unsupported 2-cation-layer (010) slab cleaved from ferroelectric o-Hf0.5Zr0.5O2 (Pca21), [001] polar axis, Hf and Zr on alternating atomic planes, pristine surfaces
functional: r2SCAN+rVV10
remark: not checked against measurements; it may have no barrier to the lower form; only metastable
E_surf (mean of both faces): 2.0 J/m^2
excess energy over the most stable geometry identified for the same slab: 354 meV per cation